{"formula": "orthorhombic TiTaSi2", "sg": "#25", "xc": "PBE", "electronic DOS in a window of about ±0.2 eV centered on the Fermi energy [states/eV per atom]": 0.551, "mean Fermi velocity ⟨v_F⟩ [10⁵ m/s]": 4.963}
{"formula": "monoclinic Y2Al3BN6", "sg": "#8", "case": "at the lattice parameters of In2Al3BN6", "xc": "r²SCAN", "average electron effective mass [m₀]": 0.93}
{"formula": "monoclinic Ga8Te3Se3S2", "sg": "#6", "xc": "LDA", "atomic volume [A^3/atom]": 24.9}
{"formula": "rock-salt TiN", "sg": "Fm-3m", "xc": "optB88-vdW", "electronic DOS in a window of about ±0.2 eV centered on the Fermi energy [states/eV per atom]": 0.431, "mean Fermi velocity ⟨v_F⟩ [10⁵ m/s]": 6.930}